| Compound | Case | Theory | Remark | Infrared intensity per cell of a single line as high as the gain peak [km/mol] |
|---|---|---|---|---|
| H-passivated Si(111) surface with one H bonded to each top-layer Si | gain peak (mostly the Si-H stretch of SiH bonded to three Si; the higher in wavenumber of 2 such) in the infrared difference spectrum (after less before, reacting groups only, field normal to the surface, 20 cm-1 line width) of the step Si-H* + SiMe3(NMe2) → Si-SiMe3* + HNMe2, 1.2 nm² cell | r2SCAN+rVV10 | not checked against measurements; this method's intensities are noisy on Si and Ge, and weak ones by twofold or more; the product may have lower forms | 30 |
| (101) surface of α-cristobalite SiO₂ with 4.9 Q³ silanols/nm² | gain peak (mostly the O-H stretch of weakly hydrogen-bonded OH bonded to Si; the lower in wavenumber of 2 such) in the infrared difference spectrum (after less before, reacting groups only, field normal to the surface, 20 cm-1 line width) of the step O-H* + Si(nPr)Cl3 → O-Si(nPr)Cl2* + HCl, 1.6 nm² cell | r2SCAN+rVV10 | not checked against measurements; the product may have lower forms | 84 |